{"compound": "(11-20)-oriented MoSiC2 surface", "space_group": "P6_3mc", "system": "film 7.8 angstroms in thickness", "method": "optB88-vdW", "vacuum work function [eV]": 4.85}
{"compound": "(010)-oriented FeNiB2 surface", "space_group": "P2_1/m", "system": "film 4.5 angstroms in thickness", "method": "DFT-PBEsol", "remark": "doubtful", "vacuum work function [eV]": 5.31}
{"compound": "TiPBr", "system": "neutral Br-site vacancy in a sheet, 36 atoms per supercell", "method": "DFT (LDA)", "remark": "doubtful", "vacuum work function [eV]": 4.30}
{"compound": "CrCo", "system": "film with its surfaces parallel to the (110) planes, roughly 9 Å in thickness, corresponding to a {100} face of the cubic parent", "method": "DFT-PBEsol", "vacuum work function [eV]": 4.70}
{"compound": "(110)-oriented Heusler Ni2MnSn surface", "space_group": "Fm-3m", "system": "film 6.4 angstroms in thickness", "method": "DFT-PBE", "vacuum work function [eV]": 4.46}
{"compound": "(110)-oriented NiZnSb surface", "space_group": "F-43m", "system": "film 8.3 angstroms in thickness", "method": "DFT-PBE", "vacuum work function [eV]": 4.38}
{"compound": "(100)-oriented PtNi3Al4 surface", "space_group": "Cmmm", "system": "film 5.8 angstroms in thickness", "method": "DFT-PBEsol", "vacuum work function [eV]": 4.15}
{"compound": "(11-20)-oriented ordered Ta0.5Nb0.5C surface", "space_group": "R-3m", "system": "film 9.5 angstroms in thickness", "method": "DFT-PBEsol", "vacuum work function [eV]": 4.16}
{"compound": "MgAl2", "space_group": "P-3m1", "system": "(11-20) surface, 5.9 Å film", "method": "vdW-DF-C09", "vacuum work function [eV]": 3.63}
{"compound": "molybdenum (Mo)", "system": "(111) surface, film 8.1 angstroms in thickness", "lab value": "work function = 4.55 eV (bcc, single crystal, (111) face)", "method": "DFT-PBEsol", "vacuum work function [eV]": 4.12}
{"compound": "(100)-oriented Ag3Sb surface", "space_group": "Pmmn", "system": "film 9.6 angstroms in thickness", "method": "DFT-PBEsol", "vacuum work function [eV]": 4.40}
{"compound": "(0001)-oriented β-molybdenum disilicide surface", "space_group": "P6_222", "system": "film 4.4 angstroms in thickness", "lab value": "MoSi2 (I4/mmm): work function = 4.73 eV", "method": "DFT-PBE", "vacuum work function [eV]": 4.18}
{"compound": "Ti2Ag", "system": "(001) film, about 12 Å thick, with Hf for the outermost Ti", "method": "DFT-PBE", "vacuum work function [eV]": 4.19}
{"compound": "(110)-oriented PtNiZn2 surface", "space_group": "Pmmm", "system": "film 8.6 angstroms in thickness", "method": "DFT (r2SCAN)", "vacuum work function [eV]": 4.92}
{"compound": "titanium trisulfide (TiS3)", "system": "neutral S-site vacancy (4-fold site) in a sheet, 32 atoms per supercell", "method": "DFT-PBEsol", "remark": "doubtful", "vacuum work function [eV]": 5.02}
{"compound": "(001)-oriented V4GaS8 surface", "space_group": "F-43m", "system": "film 9.6 angstroms in thickness", "method": "DFT-PBEsol", "vacuum work function [eV]": 5.24}
{"compound": "MnFeP2S6", "space_group": "C2", "system": "two-dimensional (2D) nanosheet, 2-layer stack", "method": "rev-vdW-DF2", "vacuum work function [eV]": 5.32}
{"compound": "(100)-oriented PtNiSi2 surface", "space_group": "Pmn2_1", "system": "film 7.0 angstroms in thickness", "method": "DFT-PBE", "vacuum work function [eV]": 4.81}
{"compound": "(10-11)-oriented rhombohedral bismuth surface", "space_group": "R-3m", "system": "film 7.5 angstroms in thickness", "lab value": "Bi (R-3m): work function = 4.17 eV (mean of literature values, contact potential)", "method": "DFT-PBE", "vacuum work function [eV]": 4.28}
{"compound": "(110)-oriented FeCoPd surface", "space_group": "I4mm", "system": "film 7.8 angstroms in thickness", "method": "DFT-PBEsol", "vacuum work function [eV]": 4.80}
{"compound": "(001)-oriented bcc iron surface", "system": "film 12.5 angstroms in thickness", "lab value": "work function = 4.68 eV (bcc, single crystal, (001) face)", "method": "DFT-PBEsol", "vacuum work function [eV]": 4.03}
{"compound": "(100)-oriented TiSi2-type titanium digermanide surface", "system": "film 3.7 angstroms in thickness", "method": "r²SCAN+D3(BJ)-ATM", "vacuum work function [eV]": 4.10}
{"compound": "Cu2SnS3", "space_group": "Cc", "system": "(010) surface, 5.7 Å film", "method": "DFT-PBEsol", "remark": "doubtful", "vacuum work function [eV]": 4.92}
{"compound": "(11-20)-oriented ordered Hf0.5Zr0.5 surface", "space_group": "P-6m2", "system": "film 7.9 angstroms in thickness", "method": "DFT (r2SCAN)", "vacuum work function [eV]": 3.11}
{"compound": "(100)-oriented YPd2Sb2 surface", "space_group": "P4/nmm", "system": "film 4.5 angstroms in thickness", "method": "r²SCAN+rVV10", "vacuum work function [eV]": 4.09}
{"compound": "ZrTi3", "space_group": "P63/mmc", "system": "(0001) surface, 9.4 Å film", "method": "DFT (r2SCAN)", "vacuum work function [eV]": 4.44}
{"compound": "(010)-oriented ordered Hf0.5Ti0.5Si surface", "space_group": "P2_1/m", "system": "film 3.7 angstroms in thickness", "method": "DFT-PBEsol", "vacuum work function [eV]": 4.22}
{"compound": "(10-11)-oriented PtTe surface", "space_group": "R-3m", "system": "film 6.8 angstroms in thickness", "method": "DFT-PBEsol", "vacuum work function [eV]": 4.36}
{"compound": "Pb2SnSe3", "space_group": "Immm", "system": "(100) surface, 10.7 Å film", "method": "r²SCAN+rVV10", "vacuum work function [eV]": 4.17}
{"compound": "HfSTe", "space_group": "P3m1", "system": "sheet, 4 layers", "method": "PBE+D3(BJ)", "remark": "doubtful", "vacuum work function [eV]": 4.63}
{"compound": "Mo2CSi", "space_group": "Pmn21", "system": "(100) surface, 4.5 Å film", "method": "DFT (LDA)", "vacuum work function [eV]": 4.62}
{"compound": "(10-10)-oriented CoPd surface", "space_group": "R-3m", "system": "film 4.6 angstroms in thickness", "method": "DFT-PBEsol", "vacuum work function [eV]": 4.84}